Crystal & Symmetry & System & Functional & Remark & Result \\
\hline
As1 Nb1 & I41md, No. 109 & - & PBEsol+DMFT & - & max. long-lived d moment (PM state) 0.049 μ_B; maximum instantaneous local moment of a d shell 1.731 μ_B \\
Ge1 Mn1 & P213, No. 198 & at 10 gigapascals & PBEsol+DMFT & - & max. long-lived d moment (PM state) 1.205 μ_B; maximum instantaneous local moment of a d shell 2.252 μ_B; quasiparticle mass enhancement 1/Z 2.629 \\
Bi1 Nb2 V1 & P4/mmm, No. 123 & - & PBEsol+DMFT & - & max. long-lived d moment (PM state) 0.135 μ_B; maximum instantaneous local moment of a d shell 1.770 μ_B; quasiparticle mass enhancement 1/Z 1.172 \\
MnSF & P3m1 & - & PBEsol+DMFT & not the ground state & max. long-lived d moment (PM state) 4.266 μ_B; maximum instantaneous local moment of a d shell 4.366 μ_B \\
C1 N2 Ti1 W2 & Amm2, No. 38 & - & PBEsol+DMFT & - & max. long-lived d moment (PM state) 0.047 μ_B; maximum instantaneous local moment of a d shell 1.481 μ_B; quasiparticle mass enhancement 1/Z 1.035 \\
Ca1 Co1 Cu1 La1 & C2, No. 5 & - & PBEsol+DMFT & - & max. long-lived d moment (PM state) 0.260 μ_B; maximum instantaneous local moment of a d shell 1.435 μ_B; quasiparticle mass enhancement 1/Z 1.273 \\
Au1 Ca2 Co3 & R-3m, No. 166 & - & PBEsol+DMFT & - & max. long-lived d moment (PM state) 0.950 μ_B; maximum instantaneous local moment of a d shell 1.592 μ_B; quasiparticle mass enhancement 1/Z 3.363 \\
Y2Rh3Ge & R-3m & - & PBEsol+DMFT & - & max. long-lived d moment (PM state) 0.034 μ_B; maximum instantaneous local moment of a d shell 1.194 μ_B; quasiparticle mass enhancement 1/Z 1.058 \\
MgFePt2 & P4/mmm & -0.5% biaxial strain in the (001) plane & PBEsol+DMFT & - & max. long-lived d moment (PM state) 2.783 μ_B; maximum instantaneous local moment of a d shell 2.941 μ_B \\
Al2 Ni1 Pt1 & Fm-3m, No. 225 & lattice fixed to that of NiCuAl2 & PBEsol+DMFT & - & max. long-lived d moment (PM state) 0.056 μ_B; maximum instantaneous local moment of a d shell 0.919 μ_B; quasiparticle mass enhancement 1/Z 1.108 \\
I4 Mn1 Rb2 & I4/mmm, No. 139 & -2.25% equibiaxial strain in (001) & PBEsol+DMFT & - & max. long-lived d moment (PM state) 4.850 μ_B; maximum instantaneous local moment of a d shell 4.864 μ_B \\
B11 TiAg & P4/nmm & +2.4% uniaxial strain along [110], other dimensions held & PBEsol+DMFT & - & max. long-lived d moment (PM state) 0.017 μ_B; maximum instantaneous local moment of a d shell 1.675 μ_B; quasiparticle mass enhancement 1/Z 1.132 \\